formula  space group  case  method  remark  result
Ce3AgSiS7  P63  at 300 K  DFT-r2SCAN  -  median mean free path (MFP) of heat-conducting phonons 29 nm; median v$_g$ (heat carriers) 2.3 km s⁻¹; median τ$_{ph}$ (heat carriers) 13 ps
CdCuAgSiTe$_4$  I$\bar{4}$  -  DFT-r2SCAN  -  one-dimensional root-mean-square displacement of cadmium at 0 K 4.8 pm; one-dimensional root-mean-square displacement of cadmium at 300 K 14.6 pm; one-dimensional root-mean-square displacement of tellurium at 0 K 4.1 pm; one-dimensional root-mean-square displacement of tellurium at 300 K 11.9 pm
Na3B3O5(OH)2  Pnma  -  DFT-r2SCAN  -  vibrational contribution to the free energy at 50 K 128 meV/atom; vibrational contribution to the free energy at 100 K 127 meV/atom; vibrational contribution to the free energy at 200 K 121 meV/atom; vibrational contribution to the free energy at 298 K 108 meV/atom; vibrational contribution to the free energy at 600 K 43 meV/atom; vibrational contribution to the free energy at 1000 K -90 meV/atom
CrGaO$_3$  C2/c  at T = 600 K  r2SCAN+U  -  median mean free path (MFP) of heat-conducting phonons 78 nm; median v$_g$ (heat carriers) 3.8 km s⁻¹; median τ$_{ph}$ (heat carriers) 18 ps
WGe$_2$  Pnma  -  DFT-r2SCAN  -  slope of ω(P) for the highest-energy phonon 2.5 cm-1/GPa; −d ln ω$_{max}$/d ln V 1.60; min. Grüneisen γ (modes ≥ 50 cm-1) 0.8; bulk modulus 183 GPa
ordered In$_{0.25}$Ga$_{0.75}$N  P$\bar{4}$3m  at T = 300 K  DFT-r2SCAN  -  phonon frequency at 50% of cumulative κ$_{lat}$ (grain size 100 nm) 150 cm-1; phonon frequency at 90% of cumulative κ$_{lat}$ (grain size 100 nm) 236 cm-1
rock-salt ScAs  -  -  r2SCAN + SOC  The undoped crystal's own electrons and holes change the coefficient by 10 μV/K or more up to 10²¹ per cm³ at 300 K, up to 10²¹ at 600 K and up to 10²¹ at 900 K, and the second set's often at heavier doping and lower temperature too. Those values, of which some even have their sign reversed, hang on the overlap, and on giving electrons and holes the same relaxation time. r2SCAN can close a real gap. HSE06 gives these bands no gap  intrinsic charge-carrier density (n$_i$, 300 K) 6.6e+20 cm⁻³; intrinsic charge-carrier density (n$_i$, 600 K) 6.8e+20 cm⁻³; intrinsic charge-carrier density (n$_i$, 900 K) 7.1e+20 cm⁻³
BiIrZr  F$\bar{4}$3m  conduction-band electrons  r2SCAN + SOC  The undoped crystal's own electrons and holes change the coefficient by 10 μV/K or more up to 10¹⁸ per cm³ at 600 K and up to 10¹⁹ at 900 K, and the second set's often at heavier doping and lower temperature too. Those values hang on the gap, and on giving electrons and holes the same relaxation time. HSE06 gives these bands a gap of 0.77 eV  absolute Seebeck coefficient S(T = 600 K) at doping level N = 1e+18 cm⁻³ -284 uV/K; absolute Seebeck coefficient S(T = 600 K) at doping level N = 1e+19 cm⁻³ -137 uV/K; absolute Seebeck coefficient S(T = 600 K) at doping level N = 1e+20 cm⁻³ -58 uV/K
Sm4N2S3  C2/m  -  r2SCAN + SOC  -  electrical conductivity per relaxation time σ/τ of the undoped material in its most conductive direction at 900 K 0.00079 ×10¹⁸ per Ω m s; undoped σ/τ along the second-best conducting axis at 900 K 0.00059 ×10¹⁸ per Ω m s; smallest eigenvalue of the σ/τ tensor at zero doping and 900 K 0.00021 ×10¹⁸ per Ω m s
Mg2MnCr3S8  R-3m  -  DFT-r2SCAN  In frozen waves, with the same functional and other k-points, the mode nearest to the one at 107 cm⁻¹ lies at 118, so that frequency is doubtful  slope of ω(P) for the highest-energy phonon 8.1 cm-1/GPa; −d ln ω$_{max}$/d ln V 1.81; min. Grüneisen γ (modes ≥ 50 cm-1) -0.5; bulk modulus 85 GPa
Mo$_3$Y$_2$O$_{12}$  Pba2  -  DFT-r2SCAN  signs depend on the cell's orientation  piezoelectric tensor component e$_{15}$ -0.16 C/m2; piezoelectric tensor component e$_{24}$ 0.17 C/m2; piezoelectric tensor component e$_{31}$ -0.09 C/m2; piezoelectric tensor component e$_{32}$ -0.02 C/m2; piezoelectric tensor component e$_{33}$ -0.05 C/m2
Li$_3$AsO$_4$  Pmn2$_1$  mobile holes (h⁺)  HSE06 + SOC  -  absolute Seebeck coefficient S(T = 900 K) at doping level N = 1e+18 cm⁻³ 894 uV/K; absolute Seebeck coefficient S(T = 900 K) at doping level N = 1e+19 cm⁻³ 696 uV/K; absolute Seebeck coefficient S(T = 900 K) at doping level N = 1e+20 cm⁻³ 498 uV/K; absolute Seebeck coefficient S(T = 900 K) at doping level N = 1e+21 cm⁻³ 302 uV/K